Compound; System; Functional; Remark; Result
gaseous SbCl(NEt2); name: chloro(diethylamido)antimony; ωB97M-V//ωB97X-D3(BJ); not checked against measurements; EA_adiab 1.55 eV
gaseous Co(iPr-amd)2; name: bis(N,N'-diisopropylacetamidinato)cobalt; ωB97M-V//ωB97X-D3(BJ); "not checked against measurements; the double hybrid and the other functionals disagree; the ion is at best metastable"; "EA_adiab -0.13 eV; vertical detachment energy (VDE) of the anion 0.53 eV"
gaseous AlMe2(AsH3); name: (arsine)dimethylaluminium; B2GP-PLYP-D3(BJ)//ωB97X-D3(BJ); "not checked against measurements; another form is lower in this method"; "adiabatic electron affinity (anion is a weakly bound complex of fragments) 0.62 eV; vertical photodetachment energy of the anion (loosely associated fragments) 1.17 eV"
gaseous MoCp2; name: bis(cyclopentadienyl)molybdenum; B2GP-PLYP-D3(BJ)//ωB97X-D3(BJ); this method's mean absolute error is over its lab check's limit; EA_adiab 0.76 eV
gaseous Ru(CO)4(NCMe); name: (acetonitrile)tetracarbonylruthenium; r²SCAN-D4//ωB97X-D3(BJ); "not checked against measurements; the ion may have a lower form"; adiabatic electron affinity (anion is a weakly bound complex of fragments) 1.61 eV
gaseous W(CO)3; name: tricarbonyltungsten; ωB97M-V//ωB97X-D3(BJ); -; EA_adiab 1.68 eV
gaseous Hf(O)H; name: hydridooxohafnium; CCSD(T)//ωB97X-D3(BJ); -; EA_adiab 1.69 eV
gaseous HfH3; name: hafnium trihydride; CCSD(T)//ωB97X-D3(BJ); "a ground state's spin is unsure; spin-contaminated"; EA_adiab 0.63 eV
gaseous SiH2(PH3); name: dihydrido(phosphine)silicon; ωB97M-V//ωB97X-D3(BJ); not checked against measurements; "adiabatic electron affinity (anion is a weakly bound complex of fragments) 0.20 eV; vertical photodetachment energy of the anion (loosely associated fragments) 1.06 eV"
gaseous Cr(CO)6; name: hexacarbonylchromium; r²SCAN-D4//ωB97X-D3(BJ); -; EA_adiab 0.81 eV
gaseous BMe2(OMe2); name: (dimethyl ether)dimethylboron; ωB97M-V//ωB97X-D3(BJ); "not checked against measurements; the ion is at best metastable"; adiabatic electron affinity (anion is a weakly bound complex of fragments) -0.07 eV
gaseous SbH(iPr)2; name: hydridodiisopropylantimony; ωB97M-V//ωB97X-D3(BJ); "not checked against measurements; the ion is at best metastable"; "EA_adiab -0.69 eV; vertical detachment energy (VDE) of the anion 0.40 eV"
gaseous W(CO)5(NH3); name: amminepentacarbonyltungsten; PBE0-D3(BJ)//ωB97X-D3(BJ); not checked against measurements; "adiabatic electron affinity (anion is a weakly bound complex of fragments) 1.01 eV; vertical photodetachment energy of the anion (loosely associated fragments) 2.40 eV"
gaseous WF5(thf); name: pentafluoro(tetrahydrofuran)tungsten; ωB97M-V//ωB97X-D3(BJ); not checked against measurements; EA_adiab 1.65 eV
gaseous TiCl4(NCMe); name: (acetonitrile)tetrachlorotitanium; B2GP-PLYP-D3(BJ)//ωB97X-D3(BJ); "not checked against measurements; the ion may have a lower form"; adiabatic electron affinity (anion is a weakly bound complex of fragments) 2.67 eV
gaseous MoO3; name: molybdenum trioxide; CCSD(T)//ωB97X-D3(BJ); -; EA_adiab 3.13 eV